First-principles data

Q: What does HSE06 give for Au1 N1 Sr2 [R-3m, no. 166]?
A: The computed bandgap energy is 1.18 eV.

Task: estimate the r2SCAN result for TiNbMoIr [F-43m].
Answer: DOS(EF) (with SOC) 0.25 per eV per atom

Task: estimate the r2SCAN result for O7 Pb2 Rb2 Si2 [P-3m1, no. 164].
Answer: me* (∥ ab) 0.45 m_e and effective electron mass in the c direction 1.4 m_e

Task: estimate the r²SCAN+U result for Hf1 Ni1 O6 Pt1 [P4_2nm, no. 102].
Answer: mean Bader charge on nickel atoms 1.45 e, mean Bader charge on platinum atoms 1.99 e, mean Bader charge on hafnium atoms 2.74 e and mean Bader charge on oxygen atoms -1.03 e

Task: estimate the r2SCAN result for D019 ZrNi3 [P63/mmc].
Answer: PDOS(EF) of zirconium 4d orbitals per eV per atom of Zr 0.16 and PDOS(EF) of nickel 3d orbitals per eV per atom of Ni 0.28

Task: estimate the r2SCAN result for Ag1 Cu3 Y2 [P4mm, no. 99].
Answer: smallest copper–copper separation d_min 2.77 Å, minimum yttrium–copper bond distance d_min 2.78 Å and minimum copper–silver bond distance d_min 2.81 Å

Q: What does r²SCAN+U shifted to the HSE06 gap give for La4 O22 Si4 V5 [P-1, no. 2]?
A: The n∞ is 2.32, the optical dielectric constant is 5.37, the refractive index at 589 nm is 1.73, the long-wavelength refractive-index anisotropy is 0.542, the 589 nm birefringence is 0.499 and the energy at which direct absorption first reaches 1 per micrometre is 1.33 eV.

Q: What does r2SCAN give for Ga1 Nb1 Rh1 [P-62m, no. 189]?
A: The PDOS(EF) of niobium 4d orbitals per eV per atom of Nb is 0.72, the PDOS(EF) of rhodium 4d orbitals per eV per atom of Rh is 0.46, the PDOS(EF) of gallium 4s orbitals per eV per atom of Ga is 0.014 and the PDOS(EF) of gallium 4p orbitals per eV per atom of Ga is 0.26.

Task: estimate the r²SCAN+U result for BaCeI2Br2 [C2/c].
Answer: minimum cerium–bromine bond distance d_min 3.17 Å, minimum barium–bromine bond distance d_min 3.29 Å and minimum cerium–iodine bond distance d_min 3.38 Å

Q: What does r2SCAN give for B4 Nd1 Os4 [P4_2/n, no. 86]?
A: The Fermi-level density of states is 0.71 per eV per atom.

Q: What does r²SCAN+rVV10 give for C6H8N2O3 [P-1]?
A: The mean Bader charge on carbon atoms is 0.80 e, the mean Bader charge on hydrogen atoms is 0.17 e, the mean Bader charge on oxygen atoms is -1.17 e and the mean Bader charge on nitrogen atoms is -1.30 e.

Task: estimate the r2SCAN result for La3 Sn4 Sr3 [Amm2, no. 38].
Answer: elastic constant C44 23.1 GPa, elastic constant C55 29.8 GPa and elastic constant C66 33.8 GPa

Q: What does r2SCAN give for B6 Ba7 Bi1 O18 [R-3, no. 148]?
A: The magnitude of e²qQ/h at the B site is 2.95 MHz and the highest nuclear quadrupole resonance frequency of boron is 1.50 MHz.

Task: estimate the r2SCAN result for Co5 Ga1 Y12 [Immm, no. 71].
Answer: mean atomic volume 24.5 A^3/atom

Task: estimate the r2SCAN result for Ga4 Pt7 Y3 [C2/m, no. 12].
Answer: unscreened free-electron (Drude) plasma energy 3.09 eV, minimum principal-axis bare plasma energy ħω_p,min 2.56 eV, lowest plasmon excitation energy 13.80 eV, solar absorptance of an opaque sample 44 %, daylight transmittance of a 10 nm film 24 % and bandwidth of hyperbolic dispersion 0.00 eV

Q: What does r2SCAN give for Ag4In5Ga [C2/m]?
A: The unscreened free-electron (Drude) plasma energy is 6.58 eV, the minimum principal-axis bare plasma energy ħω_p,min is 6.23 eV, the lowest plasmon excitation energy is 10.32 eV, the plasmonic figure of merit −ε′/ε″ at 633 nm is 1.7, the solar absorptance of an opaque sample is 16 % and the daylight transmittance of a 10 nm film is 19 %.

Task: estimate the r2SCAN result for Cu3 La2 Pt1 [Pmm2, no. 25].
Answer: bulk modulus K 83 GPa

Q: What does r2SCAN give for LaCm(PO4)2 [I-4m2]?
A: The electron density-of-states effective mass is 37 m_e, the conduction band effective density of states Nc at 300 K is 5.5e+21 per cm³, the spacing of the two lowest conduction bands in the spin channel of the CBM is 0.00 eV, the ΔE from CBM to opposite-spin CBM is 0.81 eV, the effective mass of a hole (m*h) is 11 m_e and the m*_DOS,h is 12 m_e.

Q: What does r²SCAN+U give for NaNi(SO4)F·2H2O [P21/m]?
A: The mean Bader charge on sodium atoms is 0.91 e, the mean Bader charge on nickel atoms is 1.44 e, the mean Bader charge on hydrogen atoms is 0.64 e, the mean Bader charge on sulfur atoms is 4.06 e, the mean Bader charge on oxygen atoms is -1.36 e and the mean Bader charge on fluorine atoms is -0.79 e.

Task: estimate the r2SCAN result for Au1 Li6 Sn1 [R-3m, no. 166].
Answer: optical reflectivity R at 450 nm 46 %, optical reflectivity R at 550 nm 62 %, optical reflectivity R at 633 nm 66 % and optical reflectivity R at 650 nm 65 %

Q: What does r2SCAN give for PtRuO4 [P21/c]?
A: The elastic constant C46 is -57.4 GPa.

Q: What does r2SCAN give for La2 Mg4 Ni1 Ru1 [Amm2, no. 38]?
A: The La 5d orbital occupancy per atom is 2.8, the centre of gravity of the occupied La 5d states with respect to the Fermi energy is -1.84 eV, the La 4f orbital occupancy per atom is 0.2, the centre of gravity of the occupied La 4f states with respect to the Fermi energy is -1.24 eV, the Ni 3d orbital occupancy per atom is 9.0 and the centre of gravity of the occupied Ni 3d states with respect to the Fermi energy is -1.63 eV.

Task: estimate the r2SCAN result for O3 Sr1 Ti1 [P6_3/mmc, no. 194].
Answer: mean Bader charge on strontium atoms 1.64 e, mean Bader charge on titanium atoms 2.32 e and mean Bader charge on oxygen atoms -1.32 e

Q: What does r²SCAN+rVV10 give for FrSnP [P63mc]?
A: The distance to the convex hull is 29 meV atom⁻¹, the ρ_calc is 6.04 g cm⁻³ and the heat of formation with spin-orbit effects included is -0.399 eV per atom.